DFT results

| Formula | Space group | System | Functional | Remark | Lowest ω_opt(Γ) (< 0 if imaginary) [1/cm] |
|---|---|---|---|---|---|
| MgNiO2 | I41/amd | +1% biaxial strain in the (001) plane | DFT-HSE06 | not the ground state | 199.0 |
| cadmium diphosphide | Pna21, no. 33 | -1.2% biaxial strain in the (001) plane | PET-OMat-S (machine-learned potential) | - | 55.44 |
| ZnAg3 | Pm-3m | - | DFT-HSE06 | - | 98.08 |
| Cd4HgS3Te2 | R3m | +4.5% shear strain between [11-20] and [1-100] | Stillinger-Weber (force field) | - | 34.92 |
| YGe2TaO8 | I-4m2, no. 119 | - | MACE-MPA-0 (machine-learned potential) | - | 98.07 |
| InGeSb | P213 | on the lattice of AuGeSb | PET-OMAD-S (machine-learned potential) | - | -41.62 |
| Sn6CSi3 | R3m, no. 160 | - | DFT-r2SCAN | doubtful: this method may have relaxed the cell to another structure than the given one | 18.15 |
| AlSnSe3 | P-31m, no. 162 | on the lattice of InSnSe3 | r2SCAN+D3(BJ) | - | 48.36 |
| BaIrCuZn | R3m, no. 160 | - | DFT-HSE06 | - | 46.14 |
| InAl2GaAsP3 | Pm | - | DFT-r2SCAN | - | 66.39 |
| TiRuAl6 | P4/mmm | - | DFT-PBEsol | - | 108.9 |
| tantalum disilicide | Cmcm, no. 63 | on the lattice of ZrSi2 | MACE-MPA-0 (machine-learned potential) | - | 26.13 |